First-principles data

At the rev-vdW-DF2 level, adsorbed CH2N(CH)CH2CH2N on Co/Si-terminated CoSi2(110) shows a net Bader charge on the adsorbate of -2.70 e, a work function change on adsorption (one adsorbate per 1.21 nm²) of -0.93 eV and a highest harmonic wavenumber of the adsorbate of 3039 cm-1.
According to rev-vdW-DF2, HCOO adsorbed on Rh(211) precovered with 2.8 CH2CHCH2 per nm² (1.07 nm² cell) has a net Bader charge on the adsorbate of -0.60 e, a work function change on adsorption of -0.06 eV and a highest harmonic wavenumber of the adsorbate of 2926 cm-1.